Simulation summary

formula  symmetry  case  method  remark  result
CF3 adsorbed on the Ir (111) facet  -  -  rev-vdW-DF2  -  nearest surface Ir distance from adsorbate C 2.08 angstrom; intra-adsorbate F–C bond length 1.37 angstrom
polar orthorhombic (Pca21) ZrO2 with Ca on 3.12% of the cation sites and compensating vacancies on 1.56% of the O sites  -  (001) film at +1% biaxial strain, one quasi-random Zr31CaO63 cell, single domain, axis 1 the long one and 3 along the polarization as counted from fluorite  LDA  not checked against measurements  second-order elastic constant C44 80 GPa; second-order elastic constant C55 79 GPa; second-order elastic constant C66 109 GPa
amorphous HfO2 film surface with an areal OH density of 6.7/nm²  -  reaction O-H* + MoCl5 → O-MoCl4* + HCl at a full inhibitor layer of bis(dimethylamino)dimethylsilane (bound by SiMe2(NMe2)2 + H* → SiC4H12N* + C2H7N; 1.7 per nm²), 1.19 nm² of surface per supercell  r²SCAN+rVV10  not checked against measurements; includes a rearrangement of the surface; one patch of a glass that a learned potential made  reaction energy between isolated reactants and isolated products 0.03 eV
InGaZnO4 (amorphous, OH-terminated, rearranged) with Cl substituted for OH at an areal density of 0.9 nm⁻²  -  periodic surface cell, 1.16 nm² in area  r²SCAN+rVV10  from a provisional projection; one patch of a glass that a learned potential made  initial mean ICOHP of intact In–O backbonds, surface In later bonded to 1 added Cl -3.20 eV; final-state average ICOHP of the unbroken back bonds to O of surface In atoms having 1 added Cl neighbours -3.14 eV
180°-twisted (antiparallel) HfSe2 bilayer whose stacking slides from AbC AcB to AbC BaC  -  under 1 GPa of vertical compressive stress, atomic planes lettered upward, capitals mark anions  LDA  not checked against measurements  Frenkel-Kontorova shear soliton energy 0.776 eV/nm; formation energy of a tensile domain wall within the FK model 1.216 eV/nm; domain wall width w_tensile (FK model) 5.83 nm
bare C54-phase TiSi2(001)  -  reaction HfCp(NMe2)3 → Hf(NMe2)3* + C5H5* (HfCp(NMe2)3 = (cyclopentadienyl)tris(dimethylamido)hafnium), 1.57 nm² of surface per supercell  RPBE//r²SCAN+rVV10  not checked against measurements; other bonds change too; the slab has a lower form  ΔE, separated reactants → adsorbed products 0.51 eV
bare Cu(111)  -  dichlorobis(cyclopentadienyl)hafnium adsorbed on a full inhibitor layer of aniline (bound by aniline → C6H6N* + ½ H2; 5.4 per nm²), 1.48 nm² cell  optB88-vdW//r²SCAN+rVV10  not checked against measurements  energy of molecular adsorption, with negative values meaning bound -0.61 eV
GaN(10-10) with one NH2 on each surface Ga atom and one H on each surface N atom  -  Cl atom (in ClMoO2; bonded to Mo) of the adsorbed product of the step N-H* + MoO2Cl2 → N-MoO2Cl* + HCl, adsorbate coverage of 1.01 per nm²  r²SCAN on r²SCAN+rVV10 geometries  the product may have lower forms  Cl Bader charge (ground state) -0.62 e; Bader charge on core-ionised Cl, counting the hole's positive charge 0.06 e; Bader electrons gained by the adsorbate upon core-hole creation (overestimates the charge transfer) 0.26
clean m-ZrO2(-111)  -  surface Zr atom (bonded to 7 O, and to F of the adsorbate; 1.6 Å below the adsorbate-free surface's top heavy atom) beside reacted SiF4 (split into F3Si (on O and Zr) and F (on Zr)), adsorbate coverage of 0.75 per nm²  r²SCAN on r²SCAN+rVV10 geometries  other products may be lower  Zr Bader charge (ground state) 2.66 e; Bader charge on core-ionised Zr, counting the hole's positive charge 2.71 e
ferroelectric Pca21-phase HfO2 with uncompensated V_O (1.56% of O sites)  -  (111) film at +2% biaxial strain, Hf32O63 cell, uniform polarization reversal with the polar and spacer layers swapping roles  r²SCAN+rVV10  this method missed its lab check; another path to the same state is lower; real films switch at far lower fields  intrinsic Ec from the steepest slope of the path (forward) 15.2 MV/cm; intrinsic switching field from the maximum slope of the energy path, backward 14.3 MV/cm
dissociative electron ionisation of an isolated MoOF3 molecule into MoF3⁺, atomic oxygen and 2 outgoing electrons  -  -  B2GP-PLYP-D3(BJ)//ωB97X-D3(BJ)  not checked against measurements  minimum energy thermochemically required for the reaction at 0 K 15.68 eV
bond-breaking step that turns adsorbed CH3CH(CH3)NCHCHNC(CH2)CH3 into adsorbed CH3CH(CH3)NCHCHNC(CH)CH3 plus hydrogen adatom on Al/Co-terminated CoAl(110)  -  -  r²SCAN+rVV10//rev-vdW-DF2  not checked against measurements; the slab's lower magnetic state isn't used  reaction energy relative to isolated adsorbed species, without coadsorbate interactions -0.28 eV
isolated system of one neutral copper atom and one neutral cesium atom  -  for the lowest-energy unrestricted determinant found  scalar-relativistic PBE0  unlike r2SCAN's  number of unpaired electrons (nα − nβ) at r = 0.6 Å 2
aqueous equilibrium [CrO3Cl]⁻ + Cl⁻ + H⁺ ⇌ [CrO2Cl2(OH)]⁻  -  -  DLPNO-CCSD(T)/CBS//B3LYP-D4 plus ωB97M-V/SMD solvation with no outer waters and a literature proton hydration energy  not checked against measurements, and ωB97M-V/SMD's mean absolute error on binding constants is 8.1 log units; a large T1 diagnostic  logarithm of the equilibrium constant (log_10 K) at 25 °C -6.0
α-quartz SiO2(0001) with initially 9.7 Q2 silanols (OH groups) per nm², after 1.4 HCl per nm² have adsorbed  -  periodic surface cell, 1.44 nm² in area  r²SCAN+rVV10  -  ΔV_vac relative to the unmodified surface, referenced to the bulk-like potential in the slab interior 0.26 eV
α-Si3N4  P31c  interstitial Cr, with the pure elements as reservoirs  HSE06  a lower state may be missing; a hybrid suits this metal reservoir poorly; not checked against measurements  defect formation energy E^f for a mid-gap Fermi level 2.25 eV; favoured charge state with the Fermi energy at the middle of the band gap 1 e; E_f(q = +2, EF = E_VBM) -2.84 eV; E_f(q = +1, EF = E_VBM) -0.82 eV; E_f(q = -3, EF = E_VBM) 19.67 eV
Si(100)-(2×1), with one H on each dimer atom  -  reaction Mo(PhEt)2 → Mo(PhEt)* + PhEt (with further changes of bonds; Mo(PhEt)2 = bis(ethylbenzene)molybdenum), 1.18 nm² cell, gas at 10 Pa  transition-state theory on optB88-vdW//r²SCAN+rVV10  r2SCAN+rVV10 missed its lab check on sticking probabilities; a lower path may exist; a structure isn't fully relaxed; from a constrained structure, not a true saddle; with estimated vibrations  log10 of the reaction probability per surface collision at 250 °C -14.6
bond-breaking step that turns adsorbed CH3C(C)CH2 into adsorbed CH3C(C)CH plus hydrogen adatom on Al/Ni-terminated NiAl(110)  -  -  harmonic transition-state theory on rev-vdW-DF2  this method missed its lab check on barriers  log10 of the forward rate constant in s⁻¹ at 200 °C 3.0; log10 of the forward rate constant in s⁻¹ at 300 °C 4.7; log10 of the forward rate constant in s⁻¹ at 400 °C 6.0; log10 kb (s⁻¹ per site, unit coverages) at 300 °C 5.3
amorphous In-Ga oxide (In:Ga = 1:5)  -  Ga atom (bonded to 4 O; 3.95 Å from the defect) at an O vacancy holding two H (charge 0; as two H on metals; the missing O was bonded to 1 In and 3 Ga; nearest metals Ga at 2.1 Å, Ga at 2.1 Å, In at 2.3 Å, Ga at 2.8 Å and In at 3.5 Å)  HSE06 on r²SCAN geometries  such values missed their lab check; a learned potential made the glass  ⁷¹Ga quadrupole coupling C_Q (eQV_zz/h) -19.7 MHz
NbCl* + H* → Nb* + HCl* on the silicon-terminated (10-12) surface of NbSi2  -  -  optB88-vdW//rev-vdW-DF2  this method puts whole depositions too far uphill; the surface itself rearranges  reaction energy relative to isolated adsorbed species, without coadsorbate interactions 2.44 eV
gas-phase reaction HfF(OH)3 → Hf(OH)3 + F  -  -  a collision-limit estimate on ωB97M(2)//PBE0-D3(BJ)  not checked against measurements  log10 of an upper bound on the high-pressure rate constant in s⁻¹ at 200 °C -56.1; log10 of an upper bound on the high-pressure rate constant in s⁻¹ at 300 °C -43.5; log10 of an upper bound on the high-pressure rate constant in s⁻¹ at 400 °C -34.6
amorphous In-Ga-Zn oxide (In:Ga:Zn = 4:2:3)  -  O atom (neighbours Ga at 1.81 Å (which has 4 O), Ga at 1.87 Å (4 O), Ga at 1.91 Å (4 O); 2.42 Å from the defect) at an O vacancy (charge +2; the missing O was bonded to 2 In and 2 Ga; nearest metals Ga at 2.3 Å, In at 2.3 Å, Ga at 2.6 Å, In at 2.6 Å and In at 3.4 Å), 1 eV broadening, energy scale calibrated to ZnO's measured peak  LAK with a full core hole on r²SCAN geometries  such values missed their lab check; a learned potential made the glass  photon energy at which the O K-edge absorption cross section first reaches 0.25 Mb 533.14 eV; centroid energy of the O K-edge absorption spectrum between 528 and 548 eV 538.82 eV; O K-edge XANES peak energy (peak 1 of 3) 536.1 eV; O K-edge NEXAFS peak energy (2nd peak out of 3) 538.2 eV; position of the 3rd of 3 oxygen K-edge X-ray absorption peaks 547.0 eV
shorted metal-ferroelectric-metal structure of Pca2_1 Hf0.5Zr0.5O2(001) with B-terminated TiB2(0001) as top and bottom electrodes  -  ferroelectric: ordered alloy, 8 cation layers, single domain, electrodes: AlB2-type TiB2 strained to the ferroelectric, interfaces: abrupt, polarization reference: cubic fluorite  PBEsol on r²SCAN+rVV10 geometries  the same calculation in HSE06 missed its lab check  electron Schottky barrier height with polarization pointing away from the interface 1.84 eV; electron Schottky barrier height with polarization pointing toward the interface 2.42 eV; p-type SBH (polarization away from the interface) 2.26 eV; hole Schottky barrier height with polarization pointing toward the interface 1.68 eV
the reaction SiCl2CH2CHCH2* → SiClCH2CHCH2* + Cl* on Si-terminated PtSi(011) (axes b < a < c)  -  -  harmonic transition-state theory on RPBE//rev-vdW-DF2  -  log10 of the forward rate constant in s⁻¹ at 200 °C 12.4; log10 of the forward rate constant in s⁻¹ at 300 °C 12.5; log10 of the forward rate constant in s⁻¹ at 400 °C 12.5; log10 kb (s⁻¹ per site, unit coverages) at 300 °C 6.9
wurtzite AlN  P63mc  Ge on Al's site next to interstitial N, in its lowest form at each charge  DD-r²SCAN  not checked against measurements  lowest principal value of the force dipole tensor at defect charge q = +1, Fermi level at the top of the valence band (positive when it dilates the crystal) 10.5 eV; elastic dipole tensor, middle principal component, q = +1, EF at VBM, positive if the defect expands the lattice 13.3 eV; largest elastic dipole eigenvalue at charge +1, Fermi energy at the valence-band maximum (positive if the lattice expands) 24.0 eV
bromellite (BeO)  -  Ni(i)  DD-RSH-CAM  a lower state may be missing; less sure for a partly filled d or f shell; the host's gap may be too wide; this method missed its lab check  (2−/−) double acceptor level above the valence band 10.04 eV; (2−/−) double acceptor level below the conduction band 1.63 eV
clean molybdenum (110) surface  -  bis(dimethylamino)dimethylsilane adsorbed, 1.12 nm² of surface per supercell  transition-state theory on rev-vdW-DF2//r²SCAN+rVV10  this method missed its lab check on desorption; crowded by its periodic images  activation energy of non-dissociative desorption at 250 °C (Arrhenius) 1.58 eV; log10[k_des,mol (s⁻¹)] at 150 °C 2.6; log10[k_des,mol (s⁻¹)] at 250 °C 6.2; log10[k_des,mol (s⁻¹)] at 350 °C 8.7; log10[k_des,mol (s⁻¹)] at 450 °C 10.4
near-interface Si vacancy in SiO2/Si0.75Ge0.25(110) with the Si0.75Ge0.25 strained to match Si  -  in the Si0.75Ge0.25, 4.5 Å away from interface 2, site bonded to 1 germanium and 3 silicon atoms  r²SCAN  one site in one model; a nearby site is lower; a lower state of another sort isn't counted; the same calculation in HSE06 missed its lab check  U_eff (q = -2) 0.41 eV
Li2AgPb  F-43m  r2SCAN-relaxed structure  HSE06 + Boltzmann transport with a constant mean free path  the same calculation in r2SCAN missed its lab check  ordinary Hall effect (OHE) coefficient at 295 K (weak field, negative for electrons) 2.38 ×10⁻¹⁰ m³/C
As2Se3  C2/m  interstitial P  HSE06  this charge state isn't settled  distance between P and its nearest neighbor Se in the +5 charge state 2.16 angstrom; distance between P and its nearest neighbor Se in the +3 charge state 2.25 angstrom; distance between P and its nearest neighbor Se in the -1 charge state 2.18 angstrom
non-crystalline In–Ga–Zn oxide with [In]:[Ga]:[Zn] = 1:4:1  -  O atom (bonded to 2 Ga and 1 Zn; 2.52 Å from the defect) at an O vacancy holding one H (charge +1; as H on metal; the missing O was bonded to 3 Ga; nearest metals Ga at 1.8 Å, Ga at 2.0 Å, Ga at 2.1 Å, Ga at 2.8 Å and Ga at 3.4 Å)  HSE06 on r²SCAN geometries  such values missed their lab check; a learned potential made the glass  ¹⁷O NMR quadrupolar coupling parameter C_Q 5.60 MHz
B4 ZnO  -  Al(Zn)–N(O) complex, charge 0, Cs symmetry, local vibrational mode: the 3rd highest of 9  RPBE at r²SCAN's lattice  its lab check passed, but had no case like this  harmonic vibrational frequency 654 cm⁻¹